ZnMgO2 (11-20) [R-3m, rhombohedral] (slab thickness = 4.5 Å) was studied in PBE, where its E_vac − E_VBM equals 4.01 eV. Within PBE+D3(BJ), Sn3S5Se [Cm] is found to have a mean layer spacing of 5.852 angstrom. A 2D sheet of Ge5SiP6 [Cm, monoclinic] (layer number N = 1) was studied in LDA (remark: doubtful: it includes the strain energy of another functional's geometry), where its formation energy from the elements equals 0.05 eV per atom. β-trisilicon tetranitride (0001) [P6_3/m, hexagonal] (slab thickness = 5.8 Å) was studied in r²SCAN (remark: doubtful: it includes the strain energy of another functional's geometry), where its surface energy equals 2.91 J/m2. In the lab, Si3N4 (phase not stated) shows a mean surface energy of 1.8 J/m² (clean powder surface).